Relaxed structures from a DFT study of the recoil ejection of N from the surface of initially bare Cu(111), then modified (added N: 18.2 per nm²)

They can include metastable forms, forms that only their symmetry keeps from distorting, and reference structures, such as a clean host or a free molecule. Many lattices were held, and may come from another functional. Learned potentials proposed many of the starting structures, and made any amorphous part.

A slab (60 Cu and 12 N atoms), relaxed in r2SCAN with the first 24 atoms held:
72
Lattice="8.7209 0 0 -4.3605 7.5525 0 0 0 24.8" pbc="T T F"
Cu 2.907 0 2
Cu 7.267 0 2
Cu 0.727 1.259 2
Cu 5.087 1.259 2
Cu -1.454 2.518 2
Cu 2.907 2.518 2
Cu 0.727 3.776 2
Cu 5.087 3.776 2
Cu -1.454 5.035 2
Cu 2.907 5.035 2
Cu -3.634 6.294 2
Cu 0.727 6.294 2
Cu 1.454 0 4.056
Cu 5.814 0 4.056
Cu -0.727 1.259 4.056
Cu 3.634 1.259 4.056
Cu 1.453 2.518 4.056
Cu 5.814 2.518 4.056
Cu -0.727 3.776 4.056
Cu 3.634 3.776 4.056
Cu -2.907 5.035 4.056
Cu 1.453 5.035 4.056
Cu -0.727 6.294 4.056
Cu 3.634 6.294 4.056
Cu 4.369 0.012 6.112
Cu 6.535 1.273 6.107
Cu 4.362 2.471 6.124
Cu 2.16 3.76 6.086
Cu -2.214 6.292 6.087
Cu 2.213 6.304 6.053
Cu 2.183 1.207 6.177
Cu 0.002 2.557 6.186
Cu -2.164 3.758 6.193
Cu 0.061 5.04 6.294
Cu 4.328 5.038 6.288
Cu 4.318 7.487 6.281
N 3.526 3.648 7.435
N 0.701 1.259 7.47
N 1.033 6.504 7.549
N -1.853 5.112 7.614
Cu 7.767 1.505 8.349
Cu 5.042 3.226 8.448
Cu -0.899 6.601 8.379
Cu 5.454 0.657 8.469
Cu 2.678 6.287 8.585
Cu 2.133 3.549 8.677
Cu -0.691 4.032 8.666
Cu 5.406 5.734 8.684
Cu 2.008 0.998 8.803
N 6.285 2.153 9.348
N 3.659 0.526 9.57
N 0.685 3.627 9.897
N 4.025 6.161 9.933
Cu 4.5 1.916 10.564
Cu 1.817 5.024 10.623
Cu -3.447 7.386 10.838
Cu 7.321 2.037 10.934
Cu 4.275 4.561 10.923
Cu -0.913 6.788 10.905
Cu 1.064 2.289 11.137
Cu -0.347 4.392 11.314
Cu 2.927 6.926 11.323
N 4.733 3.162 12.132
Cu -2.48 4.34 12.438
N -1.031 5.645 12.535
N 1.474 1.235 12.636
Cu 3.114 2.228 12.575
Cu 5.707 1.651 12.717
Cu 0.749 6.512 12.695
N 6.616 0.066 12.936
Cu -0.348 0.816 12.916
Cu -2.095 7.147 12.907
